Formula & Case & Functional & Remark & 200 °C forward rate constant, log10(k/s⁻¹) & 300 °C forward rate constant, log10(k/s⁻¹) & 400 °C forward rate constant, log10(k/s⁻¹) \\
\hline
the reaction Rh(acac)(CO)2* → Rh(acac)(CO)* + CO* on Rh(211) precovered with 1.7 acac per nm² & 1.78 nm² cell, acac: acetylacetonate & harmonic transition-state theory on rev-vdW-DF2 & this method missed its lab check on clean surfaces' barriers; may be too fast, as any rise to the separated fragments isn't counted & 7.0 & 7.9 & 8.6 \\